formula, symmetry, system, functional, remark, result
W, Im-3m, "ordered alloy with rhenium at a site fraction x = 1/16 on the tungsten sublattice, neutral W15Re cell of symmetry Pm-3m, in tension along [100], other stresses relaxed", r2SCAN, not checked against measurements; earlier instabilities weren't tested, ideal tensile strength (first peak of the true stress) 31.0 GPa; engineering tensile strain at the peak stress 13.6 %; change in the ideal tensile strength from the pure host's -4.1 %
TiN, Fm-3m, "ordered alloy with cobalt at a site fraction x = 1/8 on the titanium sublattice, neutral Ti7CoN8 cell of symmetry Fm-3m, in tension along [100], other stresses relaxed", r2SCAN, not checked against measurements; earlier instabilities weren't tested; the pure host has one before its peak, ideal tensile strength (first peak of the true stress) 32.3 GPa; engineering tensile strain at the peak stress 15 %; change in the ideal tensile strength from the pure host's -5.0 %
GaSb, F-43m, "under a constant hydrostatic tension of 2 GPa, in tension along [111], other stresses relaxed, stress and strain counted from the hydrostatic state", r2SCAN, not checked against measurements, ideal tensile strength (first peak of the true stress) 7.56 GPa; engineering tensile strain at the peak stress 13.8 %
GaN, P6₃mc, "ordered alloy with germanium at a site fraction x = 1/8 on the gallium sublattice, wurtzite structure, neutral Ga7GeN8 cell of symmetry P3m1, in tension along [0001], other stresses relaxed", RPBE, not checked against measurements; earlier instabilities weren't tested, ideal tensile strength (first peak of the true stress) 20.7 GPa; engineering tensile strain at the peak stress 12.5 %; change in the ideal tensile strength from the pure host's -20.7 %
Ru, P6₃/mmc, "ordered alloy with lithium at a site fraction x = 1/16 on the ruthenium sublattice, neutral Ru15Li cell of symmetry P-6m2, in tension along [0001], other stresses relaxed", PBEsol, not checked against measurements; earlier instabilities weren't tested; the pure host has one before its peak, ideal tensile strength (first peak of the true stress) 33.8 GPa; engineering tensile strain at the peak stress 15 %; change in the ideal tensile strength from the pure host's -29.0 %
the Σ13 (320)[001] symmetric tilt grain boundary in fcc Cu, -, "pulled along its normal at 0 K with the lateral lattice held, 50-site bicrystal 3.6 Å across at its narrowest with boundaries 13 Å apart, 450 eV cutoff", PBEsol, not checked against measurements; usually a few % past an instability, ideal tensile strength (the highest normal stress) 20.0 GPa
InP, F-43m, "ordered alloy with tellurium at a site fraction x = 1/8 on the phosphorus sublattice, neutral In8P7Te cell of symmetry F-43m, in tension along [111], other stresses relaxed", RPBE, not checked against measurements; earlier instabilities weren't tested, ideal tensile strength (first peak of the true stress) 7.19 GPa; engineering tensile strain at the peak stress 15 %; change in the ideal tensile strength from the pure host's -22.6 %
NiSi₂, Fm-3m, "fluorite-type structure, in tension along [110], other stresses relaxed", RPBE, the same calculation in r2SCAN missed its lab check; in r2SCAN an instability sets in before the peak, ideal tensile strength (first peak of the true stress) 18.4 GPa